Computed values

- TiMo$_{2}$Ni$_{9}$ (R3m), under uniaxial strain of -0.5% in the [0001] direction: DFT-PBEsol lattice constant a 5.022 Å, lattice constant c 18.78 Å, density 9.327 g/cm³, mean distance to the nearest neighbour 2.489 Å, shortest distance from Ni to its first shell of neighbours 2.455 Å, longest distance from Ni to its first shell of neighbours 2.622 Å
- BaHg (Pm-3m): MACE-MPA-0 (machine-learned potential) volume 37.1 Å³ per atom
- InPb (C2/m): DFT-PBEsol volume 27.9 Å³ per atom
- Pb$_{2}$ZnSSe$_{2}$ (I$\bar{4}$m2): MACE-MPA-0 (machine-learned potential) lowest optical phonon at the zone centre (negative if imaginary) -32.38 cm⁻¹